Relaxed structures from a DFT study of Mn on B's site in BN (F-43m)

They can include metastable forms and reference structures, such as a clean host or a free molecule. Learned potentials proposed many of the starting structures, and made any amorphous part.

A periodic cell (B107MnN108, charge +1, net moment 1 μB), relaxed in HSE06:
216
Lattice="0 10.8294 0 -10.8294 0 0 0 0 10.8294" pbc="T T T"
B -7.212 0 -0.001
B -3.617 0 -0.001
B -1.844 1.844 0
B -3.621 3.621 0
B 0 3.617 -0.001
B -5.414 5.415 -0.001
B -1.807 5.415 -0.001
B -7.208 7.208 0
B 0 7.212 -0.001
B -8.985 8.985 0
B -5.414 9.022 -0.001
N -6.316 0.903 0.903
N -2.71 0.902 0.903
N -8.104 2.725 0.905
N -4.514 2.709 0.903
N -0.902 2.71 0.903
N -9.926 4.513 0.903
N -6.313 4.516 0.902
N -2.71 4.514 0.903
N -8.119 6.315 0.903
N -4.516 6.313 0.902
N -0.903 6.316 0.903
N -9.927 8.119 0.903
N -6.315 8.119 0.903
N -2.725 8.104 0.905
N -8.119 9.927 0.903
N -4.513 9.926 0.903
N -9.828 1.001 1.019
N -1 9.829 1.018
B -5.414 0 1.807
B -7.206 1.81 1.811
B -3.617 1.811 1.81
B -9.019 3.623 1.811
B -5.414 3.613 1.806
B -1.811 3.617 1.81
B -7.216 5.415 1.806
B -3.613 5.414 1.806
B 0 5.415 1.807
B -9.018 7.212 1.81
B -5.415 7.216 1.806
B -1.81 7.206 1.811
B -7.212 9.018 1.81
B -3.623 9.019 1.811
B -1.848 0 1.852
B -0.001 1.849 1.852
B 0.001 8.981 1.852
B -8.98 10.828 1.852
N -8.099 0.905 2.731
N -4.515 0.903 2.709
N -0.905 0.905 2.717
N -9.924 2.73 2.731
N -6.314 2.71 2.709
N -2.709 2.709 2.708
N -8.119 4.515 2.709
N -4.513 4.513 2.708
N -0.904 4.514 2.709
N -9.926 6.314 2.709
N -6.316 6.316 2.708
N -2.71 6.314 2.709
N -8.12 8.12 2.708
N -4.515 8.119 2.709
N -0.905 8.1 2.73
N -9.924 9.924 2.717
N -6.315 9.925 2.709
N -2.729 9.924 2.73
B -7.206 -0.001 3.623
B -3.623 0 3.623
B 0 0 3.62
B -9.017 1.812 3.624
B -5.413 1.808 3.612
B -1.811 1.811 3.619
B -7.216 3.613 3.612
B -3.612 3.613 3.611
B -0.001 3.623 3.623
B -9.021 5.416 3.612
B -5.414 5.415 3.61
B -1.807 5.414 3.612
B -7.216 7.217 3.611
B -3.613 7.216 3.612
B 0.001 7.206 3.623
B -9.018 9.018 3.619
B -5.415 9.021 3.612
B -1.811 9.018 3.624
N -9.925 0.904 4.514
N -6.312 0.903 4.516
N -2.711 0.904 4.515
N -8.118 2.711 4.515
N -4.513 2.709 4.512
N -0.904 2.711 4.515
N -9.926 4.517 4.516
N -6.316 4.513 4.512
N -2.709 4.513 4.512
N -8.12 6.316 4.512
N -4.513 6.316 4.512
N -0.903 6.312 4.516
N -9.925 8.118 4.515
N -6.316 8.12 4.512
N -2.711 8.118 4.515
N -8.118 9.925 4.515
N -4.517 9.926 4.516
N -0.904 9.925 4.514
B -9.02 0 5.414
B -5.414 0 5.414
B -1.809 0 5.414
B -7.215 1.808 5.414
B -3.614 1.808 5.413
B 0 1.809 5.414
B -9.021 3.614 5.414
B -5.414 3.612 5.414
B -1.808 3.614 5.413
B -7.217 5.415 5.414
B -3.612 5.415 5.414
B 0 5.415 5.414
B -9.021 7.215 5.413
B -5.414 7.217 5.414
B -1.808 7.215 5.414
B -7.215 9.021 5.413
B -3.614 9.021 5.414
B 0 9.02 5.414
N -8.118 0.904 6.313
N -4.517 0.903 6.312
N -0.904 0.904 6.314
N -9.925 2.711 6.313
N -6.316 2.709 6.316
N -2.711 2.711 6.312
N -8.12 4.513 6.316
N -4.513 4.513 6.316
N -0.903 4.517 6.312
N -9.926 6.312 6.312
N -6.316 6.316 6.316
N -2.709 6.316 6.316
N -8.118 8.118 6.312
N -4.513 8.12 6.316
N -0.904 8.118 6.313
N -9.925 9.925 6.314
N -6.312 9.926 6.312
N -2.711 9.925 6.313
B -7.205 0 7.204
B -3.623 -0.001 7.205
B 0 0 7.207
B -9.018 1.811 7.208
B -5.415 1.808 7.215
B -1.811 1.812 7.203
B -7.216 3.613 7.216
B -3.613 3.613 7.216
B 0.001 3.624 7.204
B -9.021 5.414 7.215
B -5.414 5.415 7.217
B -1.807 5.415 7.215
B -7.216 7.216 7.216
B -3.612 7.217 7.216
B -0.001 7.206 7.204
B -9.017 9.018 7.203
B -5.414 9.022 7.215
B -1.811 9.018 7.208
N -9.924 0.905 8.111
N -6.315 0.904 8.118
N -2.73 0.905 8.097
N -8.12 2.709 8.119
N -4.515 2.71 8.118
N -0.905 2.73 8.097
N -9.925 4.514 8.118
N -6.316 4.513 8.12
N -2.71 4.515 8.118
N -8.119 6.313 8.118
N -4.513 6.316 8.12
N -0.904 6.314 8.118
N -9.924 8.099 8.097
N -6.314 8.119 8.118
N -2.709 8.12 8.119
N -8.099 9.924 8.097
N -4.515 9.925 8.118
N -0.905 9.924 8.111
B -8.98 0 8.975
B -5.414 0 9.02
B -7.212 1.811 9.017
B -3.623 1.81 9.016
B 0.001 1.849 8.975
B -9.018 3.617 9.017
B -5.415 3.613 9.021
B -1.81 3.623 9.016
B -7.216 5.414 9.021
B -3.613 5.415 9.021
B 0 5.415 9.02
B -9.019 7.206 9.016
B -5.414 7.216 9.021
B -1.811 7.212 9.018
B -7.206 9.019 9.016
B -3.617 9.018 9.018
B -0.001 8.98 8.976
B -1.849 10.828 8.976
N -1.001 1.001 9.809
N -9.828 9.828 9.809
N -8.119 0.902 9.925
N -4.513 0.903 9.925
N -9.927 2.71 9.925
N -6.315 2.71 9.925
N -2.725 2.725 9.922
N -8.119 4.514 9.925
N -4.516 4.516 9.925
N -0.903 4.513 9.925
N -9.926 6.316 9.925
N -6.313 6.313 9.925
N -2.71 6.315 9.925
N -8.104 8.104 9.922
N -4.514 8.119 9.925
N -0.902 8.119 9.925
N -6.316 9.926 9.925
N -2.71 9.927 9.925
Mn -10.828 0.001 10.827
B -8.985 1.844 10.827
B -5.414 1.808 10.828
B -7.208 3.621 10.828
B -9.021 5.415 10.828
B -3.621 7.208 10.828
B -1.843 8.986 10.827

A periodic cell (B107MnN108, charge +1, net moment 3 μB), relaxed in HSE06:
216
Lattice="0 10.8294 0 -10.8294 0 0 0 0 10.8294" pbc="T T T"
B -9.023 1.805 -0.001
B -5.422 1.805 -0.001
B -7.221 3.612 0
B -3.645 3.65 0.011
B -10.794 3.665 0.016
B -9.011 5.43 0.001
B -5.426 5.426 0.002
B -1.808 5.427 0.004
B -10.826 7.22 -0.001
B -7.218 7.22 -0.001
B -3.615 7.22 -0.001
N -9.938 0.908 0.896
N -6.318 0.903 0.902
N -8.124 2.708 0.903
N -4.516 2.711 0.905
N -9.903 4.541 0.91
N -6.32 4.515 0.904
N -2.71 4.526 0.912
N -8.116 6.323 0.903
N -4.517 6.321 0.904
N -0.902 6.321 0.905
N -9.924 8.12 0.902
N -6.321 8.121 0.902
N -2.71 8.12 0.902
N -8.123 9.927 0.901
N -4.528 9.911 0.901
N -0.902 9.919 0.899
N -2.802 0.812 0.992
N -0.806 2.874 1.069
B -7.221 1.806 1.806
B -3.644 1.816 1.844
B -9.01 3.62 1.814
B -5.423 3.617 1.811
B -10.824 5.436 1.819
B -7.218 5.42 1.808
B -3.618 5.428 1.813
B -9.019 7.223 1.807
B -5.419 7.222 1.807
B -1.806 7.221 1.809
B -10.823 9.016 1.809
B -7.221 9.024 1.805
B -3.616 9.013 1.807
B -9.023 10.826 1.807
B -5.425 10.826 1.807
B -1.798 10.79 1.844
B -10.794 1.821 1.86
B -1.804 3.678 1.873
N -8.123 0.903 2.707
N -4.528 0.903 2.723
N -0.902 0.905 2.714
N -9.903 2.716 2.736
N -6.32 2.709 2.709
N -2.71 2.717 2.721
N -8.117 4.517 2.712
N -4.516 4.516 2.711
N -9.922 6.325 2.713
N -6.318 6.32 2.709
N -2.711 6.325 2.713
N -8.121 8.124 2.707
N -4.516 8.122 2.708
N -0.901 8.121 2.709
N -9.927 9.927 2.707
N -6.32 9.927 2.707
N -2.71 9.912 2.722
N -0.902 4.557 2.751
B -9.011 1.807 3.624
B -5.426 1.808 3.62
B -1.808 1.81 3.622
B -10.824 3.625 3.63
B -7.218 3.614 3.614
B -3.618 3.619 3.622
B -9.02 5.42 3.614
B -5.418 5.419 3.613
B -1.806 5.438 3.632
B -10.826 7.223 3.615
B -7.219 7.221 3.611
B -3.614 7.222 3.613
B -9.021 9.023 3.61
B -5.418 9.024 3.61
B -1.804 9.014 3.62
B -10.823 10.825 3.618
B -7.221 10.828 3.609
B -3.616 10.826 3.62
N -9.924 0.902 4.514
N -6.321 0.902 4.513
N -2.71 0.902 4.513
N -8.116 2.709 4.518
N -4.517 2.71 4.516
N -0.902 2.711 4.516
N -9.922 4.518 4.52
N -6.318 4.514 4.514
N -2.711 4.518 4.519
N -8.12 6.319 4.513
N -4.515 6.319 4.513
N -0.901 6.327 4.522
N -9.924 8.122 4.511
N -6.318 8.122 4.511
N -2.709 8.119 4.514
N -8.121 9.926 4.509
N -4.516 9.925 4.512
N -0.901 9.924 4.512
B -10.826 1.805 5.414
B -7.218 1.805 5.414
B -3.615 1.805 5.414
B -9.019 3.613 5.417
B -5.419 3.612 5.416
B -1.806 3.614 5.416
B -10.826 5.42 5.417
B -7.219 5.416 5.415
B -3.614 5.419 5.416
B -9.021 7.22 5.414
B -5.417 7.22 5.414
B -1.805 7.22 5.414
B -10.826 9.019 5.41
B -7.219 9.023 5.412
B -3.614 9.021 5.412
B -9.019 10.826 5.411
B -5.419 10.827 5.412
B -1.806 10.825 5.412
N -8.116 0.901 6.31
N -4.517 0.9 6.312
N -0.902 0.899 6.312
N -9.924 2.708 6.314
N -6.321 2.708 6.315
N -2.71 2.707 6.315
N -8.121 4.513 6.319
N -4.516 4.514 6.316
N -0.901 4.515 6.316
N -9.924 6.316 6.317
N -6.318 6.317 6.317
N -2.709 6.32 6.314
N -8.12 8.12 6.315
N -4.515 8.12 6.315
N -0.901 8.112 6.306
N -9.922 9.921 6.308
N -6.318 9.925 6.314
N -2.711 9.92 6.309
B -9.011 1.803 7.204
B -5.426 1.802 7.208
B -1.808 1.8 7.206
B -10.823 3.614 7.21
B -7.221 3.611 7.218
B -3.616 3.613 7.207
B -9.021 5.416 7.218
B -5.418 5.416 7.218
B -1.804 5.426 7.208
B -10.826 7.216 7.213
B -7.219 7.218 7.217
B -3.614 7.218 7.215
B -9.02 9.019 7.213
B -5.418 9.02 7.215
B -1.806 9.001 7.195
B -10.824 10.814 7.197
B -7.218 10.826 7.214
B -3.618 10.82 7.206
N -9.903 0.894 8.092
N -6.32 0.9 8.119
N -2.71 0.893 8.107
N -8.123 2.707 8.121
N -4.529 2.707 8.105
N -0.903 2.704 8.114
N -9.927 4.512 8.121
N -6.32 4.512 8.121
N -2.71 4.528 8.106
N -8.121 6.315 8.121
N -4.516 6.317 8.119
N -0.901 6.318 8.119
N -9.922 8.114 8.115
N -6.318 8.119 8.119
N -2.711 8.114 8.115
N -8.117 9.922 8.116
N -4.516 9.923 8.117
N -0.901 9.882 8.077
B -10.794 1.788 8.968
B -7.221 1.804 9.022
B -3.644 1.793 8.984
B -9.023 3.613 9.02
B -5.426 3.613 9.02
B -1.799 3.65 8.984
B -10.823 5.423 9.019
B -7.221 5.415 9.022
B -3.616 5.426 9.02
B -9.019 7.217 9.02
B -5.419 7.218 9.021
B -1.806 7.218 9.019
B -10.824 9.003 9.008
B -7.218 9.019 9.02
B -3.618 9.011 9.015
B -9.01 10.82 9.014
B -5.423 10.822 9.016
B -1.804 10.761 8.955
N -0.806 0.734 9.759
N -2.804 2.798 9.836
N -8.124 0.901 9.925
N -4.515 0.899 9.923
N -9.939 2.702 9.932
N -6.318 2.707 9.926
N -8.123 4.512 9.927
N -4.529 4.529 9.926
N -0.903 4.52 9.929
N -9.924 6.319 9.926
N -6.321 6.318 9.926
N -2.71 6.318 9.926
N -8.116 8.116 9.924
N -4.517 8.117 9.924
N -0.902 8.118 9.923
N -9.903 9.898 9.917
N -6.32 9.924 9.924
N -2.71 9.912 9.916
Mn -1.722 1.806 10.827
B -9.011 9.01 10.827
B -5.426 9.014 10.826
B -1.808 9.012 10.824
B -10.794 10.774 10.812
B -7.221 10.827 10.828
B -3.644 10.789 10.817

A periodic cell (B107MnN108, net moment 4 μB), relaxed in HSE06:
216
Lattice="0 10.8294 0 -10.8294 0 0 0 0 10.8294" pbc="T T T"
Mn -1.805 1.674 0
B -5.421 1.809 0.004
B -10.806 3.633 0.009
B -7.219 3.615 -0.001
B -9.016 5.425 0
B -7.22 7.217 -0.001
B -3.61 7.221 0
B -5.43 9.011 0.003
B -1.805 9.031 -0.001
B -7.22 10.828 -0.001
B -3.664 10.801 0.034
N -9.919 0.905 0.897
N -6.322 0.902 0.906
N -8.12 2.711 0.902
N -4.526 2.71 0.91
N -9.906 4.533 0.903
N -6.321 4.518 0.904
N -2.707 4.514 0.902
N -8.12 6.323 0.902
N -4.514 6.32 0.903
N -0.902 6.319 0.902
N -9.927 8.124 0.901
N -6.325 8.114 0.904
N -2.709 8.125 0.903
N -8.12 9.924 0.902
N -4.55 9.896 0.913
N -0.909 9.942 0.894
N -0.804 2.803 1
N -2.893 0.788 1.087
B -9.021 0 1.804
B -10.801 1.824 1.835
B -7.222 1.807 1.807
B -9.015 3.618 1.808
B -5.422 3.614 1.808
B -1.796 3.63 1.828
B -10.825 5.424 1.808
B -7.22 5.419 1.806
B -3.611 5.416 1.805
B -9.025 7.222 1.805
B -5.419 7.217 1.807
B -1.805 7.221 1.805
B -7.224 9.021 1.807
B -3.621 9.011 1.815
B -0.001 9.03 1.803
B -5.436 10.824 1.821
B -3.672 1.795 1.868
B -1.837 10.803 1.856
N -8.121 0.902 2.709
N -0.908 0.905 2.715
N -9.904 2.712 2.73
N -6.325 2.711 2.713
N -2.716 2.709 2.721
N -8.12 4.518 2.71
N -4.515 4.515 2.709
N -0.901 4.532 2.727
N -9.925 6.322 2.708
N -6.319 6.318 2.709
N -2.709 6.32 2.708
N -8.125 8.122 2.708
N -4.519 8.115 2.713
N -0.903 8.124 2.706
N -9.928 9.929 2.705
N -6.328 9.92 2.714
N -2.718 9.897 2.742
N -4.564 0.901 2.758
B 0 0 3.612
B -9.014 1.808 3.619
B -5.438 1.805 3.632
B -1.81 1.809 3.616
B -10.825 3.617 3.618
B -7.22 3.614 3.612
B -3.614 3.614 3.616
B -9.023 5.419 3.61
B -5.416 5.416 3.611
B -1.804 5.424 3.617
B -7.221 7.219 3.61
B -3.612 7.217 3.613
B 0.001 7.222 3.608
B -9.025 9.024 3.608
B -5.42 9.02 3.614
B -1.809 9.011 3.624
B -7.224 10.828 3.614
B -3.627 10.824 3.63
N -9.924 0.902 4.512
N -6.329 0.902 4.523
N -2.712 0.901 4.517
N -8.118 2.71 4.516
N -4.519 2.711 4.519
N -0.902 2.711 4.514
N -9.924 4.518 4.514
N -6.318 4.516 4.513
N -2.709 4.518 4.515
N -8.122 6.319 4.512
N -4.514 6.318 4.513
N -0.902 6.323 4.514
N -9.926 8.122 4.509
N -6.319 8.12 4.514
N -2.709 8.114 4.519
N -8.123 9.924 4.511
N -4.52 9.92 4.522
N -0.902 9.924 4.514
B -10.826 1.807 5.411
B -7.22 1.806 5.414
B -3.613 1.807 5.416
B -9.021 3.614 5.413
B -5.418 3.614 5.415
B -1.805 3.615 5.414
B -10.828 5.419 5.413
B -7.219 5.417 5.414
B -3.611 5.419 5.415
B -9.023 7.22 5.412
B -5.416 7.219 5.415
B -1.805 7.218 5.414
B -10.827 9.021 5.41
B -7.22 9.023 5.414
B -3.612 9.021 5.418
B -9.02 10.828 5.409
B -5.419 10.828 5.419
B -1.805 10.828 5.414
N -8.11 0.902 6.305
N -4.515 0.902 6.316
N -0.898 0.902 6.311
N -9.92 2.711 6.309
N -6.322 2.71 6.312
N -2.708 2.711 6.314
N -8.121 4.516 6.315
N -4.515 4.518 6.314
N -0.901 4.518 6.312
N -9.925 6.318 6.314
N -6.317 6.319 6.316
N -2.708 6.323 6.314
N -8.12 8.12 6.314
N -4.513 8.122 6.319
N -0.9 8.115 6.309
N -9.92 9.921 6.306
N -6.316 9.924 6.317
N -2.708 9.924 6.314
B -3.61 0 7.215
B -9.001 1.805 7.195
B -5.425 1.808 7.209
B -1.8 1.809 7.211
B -10.825 3.615 7.211
B -7.218 3.614 7.216
B -3.614 3.618 7.209
B -9.023 5.416 7.217
B -5.416 5.419 7.218
B -1.806 5.425 7.21
B -10.827 7.217 7.215
B -7.218 7.22 7.218
B -3.61 7.222 7.219
B -9.019 9.02 7.213
B -5.414 9.024 7.22
B -1.801 9.012 7.204
B -10.813 10.824 7.198
B -7.215 10.828 7.214
N -9.876 0.901 8.071
N -6.318 0.902 8.118
N -2.702 0.905 8.113
N -8.115 2.711 8.115
N -4.536 2.712 8.098
N -0.894 2.71 8.106
N -9.924 4.515 8.119
N -6.32 4.518 8.118
N -2.708 4.533 8.101
N -8.12 6.318 8.119
N -4.514 6.322 8.119
N -0.901 6.32 8.119
N -9.921 8.116 8.115
N -6.315 8.122 8.12
N -2.707 8.124 8.121
N -8.112 9.921 8.113
N -4.511 9.929 8.123
N -0.892 9.898 8.087
B -5.418 0 9.024
B -10.767 1.797 8.96
B -7.217 1.808 9.02
B -3.638 1.824 8.993
B -9.017 3.615 9.02
B -5.424 3.618 9.019
B -1.813 3.631 8.999
B -10.828 5.416 9.022
B -7.219 5.419 9.022
B -3.613 5.424 9.019
B -9.021 7.217 9.021
B -5.414 7.222 9.023
B -1.804 7.221 9.023
B -10.819 9.011 9.013
B -7.215 9.021 9.021
B -3.609 9.03 9.025
B -9.003 10.824 9.007
B -1.774 10.804 8.972
N -0.719 0.793 9.742
N -2.805 2.803 9.827
N -8.117 0.902 9.922
N -4.52 0.905 9.931
N -9.913 2.71 9.918
N -6.319 2.711 9.925
N -8.118 4.518 9.924
N -4.533 4.533 9.924
N -0.902 4.514 9.926
N -9.925 6.32 9.925
N -6.319 6.323 9.925
N -2.708 6.319 9.926
N -8.114 8.114 9.924
N -4.513 8.124 9.927
N -0.901 8.125 9.925
N -9.891 9.897 9.915
N -6.32 9.924 9.926
N -2.701 9.942 9.934
B -9.018 1.809 10.823
B -3.633 3.632 10.818
B -5.423 5.424 10.828
B -1.805 5.415 10.828
B 0.001 7.221 10.828
B -9.009 9.011 10.824
B -10.775 10.802 10.795

A periodic cell (B107MnN108, net moment 4 μB), relaxed in HSE06:
216
Lattice="0 10.8294 0 -10.8294 0 0 0 0 10.8294" pbc="T T T"
B -5.415 1.804 -0.001
B -7.215 3.612 0
B -9.021 5.419 0.001
B -5.414 5.416 -0.001
B -3.612 7.219 -0.001
B 0 7.219 -0.001
B -5.415 9.023 -0.001
B -1.809 9.02 0.001
B -3.615 10.827 0.001
N -9.924 0.899 0.897
N -6.31 0.901 0.896
N -2.713 0.901 0.898
N -8.117 2.709 0.897
N -4.519 2.708 0.897
N -0.905 2.71 0.897
N -9.924 4.518 0.896
N -6.316 4.514 0.902
N -2.714 4.518 0.895
N -8.118 6.317 0.901
N -4.514 6.318 0.9
N -0.904 6.326 0.893
N -9.925 8.113 0.892
N -6.315 8.121 0.9
N -2.711 8.121 0.902
N -8.115 9.921 0.894
N -4.513 9.925 0.902
N -0.905 9.921 0.897
B -7.207 1.802 1.791
B -3.621 1.807 1.792
B 0 1.805 1.794
B -9.021 3.612 1.797
B -5.417 3.611 1.802
B -1.811 3.622 1.787
B -7.218 5.415 1.803
B -3.614 5.418 1.801
B -0.001 5.434 1.785
B -9.021 7.218 1.799
B -5.414 7.219 1.803
B -1.808 7.221 1.8
B -10.828 9.005 1.784
B -7.215 9.021 1.8
B -3.611 9.024 1.804
B -9.017 10.817 1.787
B -5.412 10.828 1.802
B -1.808 10.827 1.797
N -8.094 0.896 2.675
N -4.512 0.902 2.706
N -0.902 0.899 2.692
N -9.926 2.71 2.691
N -6.317 2.707 2.706
N -2.732 2.713 2.678
N -8.121 4.513 2.705
N -4.518 4.516 2.703
N -0.904 4.553 2.665
N -9.924 6.322 2.701
N -6.316 6.316 2.705
N -2.714 6.323 2.701
N -8.115 8.115 2.7
N -4.513 8.122 2.705
N -0.905 8.117 2.701
N -9.925 9.884 2.664
N -6.311 9.923 2.702
N -2.708 9.926 2.706
B -3.606 0 3.609
B -9.001 1.782 3.565
B -5.414 1.805 3.608
B -1.826 1.825 3.567
B -7.222 3.61 3.609
B -3.621 3.617 3.601
B -0.01 3.663 3.556
B -9.021 5.422 3.606
B -5.417 5.416 3.607
B -1.811 5.431 3.597
B -7.215 7.218 3.606
B -3.614 7.221 3.607
B 0 7.22 3.604
B -9.018 9.008 3.596
B -5.412 9.023 3.607
B -1.808 9.018 3.607
B -10.816 10.776 3.555
B -7.208 10.822 3.6
N -9.819 0.744 4.347
N -1.004 2.864 4.354
N -6.318 0.901 4.51
N -2.697 0.906 4.516
N -8.132 2.703 4.515
N -4.511 2.708 4.51
N -9.926 4.527 4.509
N -6.317 4.513 4.511
N -2.732 4.541 4.505
N -8.117 6.321 4.51
N -4.519 6.322 4.51
N -0.905 6.321 4.508
N -9.924 8.117 4.508
N -6.31 8.117 4.51
N -2.713 8.118 4.51
N -8.096 9.897 4.504
N -4.513 9.926 4.511
N -0.903 9.912 4.509
B -5.415 0 5.414
Mn -10.827 1.804 5.415
B -7.224 1.805 5.413
B -3.605 1.805 5.414
B -5.414 3.61 5.414
B -9.001 3.654 5.436
B -1.826 3.652 5.393
B -7.207 5.428 5.416
B -3.621 5.426 5.411
B 0 5.424 5.414
B -9.021 7.22 5.413
B -5.415 7.219 5.414
B -1.809 7.22 5.414
B -7.207 9.012 5.411
B -3.623 9.012 5.417
B 0 9.015 5.413
B -9.003 10.787 5.39
B -1.828 10.786 5.439
N -8.133 0.907 6.311
N -4.512 0.901 6.317
N -6.318 2.708 6.317
N -2.697 2.702 6.312
N -8.094 4.543 6.322
N -4.512 4.512 6.317
N -0.902 4.527 6.319
N -9.924 6.322 6.319
N -6.31 6.322 6.318
N -2.713 6.32 6.318
N -8.117 8.119 6.317
N -4.52 8.116 6.318
N -0.905 8.117 6.319
N -9.928 9.913 6.318
N -6.317 9.926 6.316
N -2.736 9.895 6.323
N -1.016 0.74 6.479
N -9.819 2.871 6.475
B -7.223 0 7.218
B -5.415 1.805 7.219
B -7.208 3.618 7.226
B -3.606 3.609 7.218
B -9.017 5.432 7.231
B -5.412 5.416 7.22
B -1.808 5.422 7.221
B -7.215 7.221 7.221
B -3.615 7.218 7.221
B 0 7.22 7.223
B -9.022 9.018 7.22
B -5.418 9.023 7.22
B -1.812 9.007 7.231
B -3.622 10.821 7.227
B -9.003 1.829 7.261
B -1.828 1.779 7.262
B -10.817 3.663 7.272
B -0.016 10.777 7.271
N -9.928 0.9 8.135
N -6.317 0.902 8.121
N -4.513 2.707 8.122
N -0.903 2.709 8.135
N -6.311 4.516 8.125
N -2.708 4.513 8.122
N -8.115 6.324 8.127
N -4.513 6.316 8.123
N -0.905 6.322 8.127
N -9.925 8.117 8.126
N -6.317 8.122 8.123
N -2.715 8.115 8.127
N -8.122 9.926 8.122
N -4.519 9.922 8.126
N -2.736 0.896 8.153
N -8.096 2.714 8.151
N -9.925 4.555 8.163
N -0.905 9.884 8.164
B -7.207 1.807 9.035
B -3.623 1.802 9.036
B 0 1.805 9.033
B -9.018 3.622 9.04
B -5.412 3.612 9.025
B -1.808 3.612 9.03
B -10.828 5.434 9.043
B -7.215 5.418 9.027
B -3.611 5.415 9.024
B -9.021 7.222 9.028
B -5.415 7.219 9.025
B -1.809 7.217 9.028
B -7.218 9.024 9.024
B -3.615 9.021 9.027
B -0.002 9.005 9.043
B -9.022 10.827 9.03
B -5.418 10.827 9.025
B -1.812 10.817 9.041
N -8.117 0.901 9.929
N -4.52 0.901 9.932
N -0.905 0.899 9.931
N -9.925 2.71 9.93
N -6.31 2.709 9.931
N -2.713 2.708 9.93
N -8.115 4.518 9.933
N -4.513 4.514 9.926
N -0.905 4.517 9.931
N -9.925 6.326 9.935
N -6.315 6.318 9.927
N -2.711 6.317 9.926
N -8.119 8.122 9.926
N -4.515 8.12 9.928
N -0.905 8.112 9.936
N -9.925 9.921 9.931
N -6.317 9.925 9.926
N -2.715 9.92 9.933
B -9.021 1.805 10.828
B -1.809 1.805 10.828
B -3.614 3.612 10.827
B 0 3.614 10.828
B -1.808 5.419 10.827
B -7.217 7.22 10.828
B -9.021 9.02 10.826
B -7.215 10.827 10.827
B 0 10.825 10.828
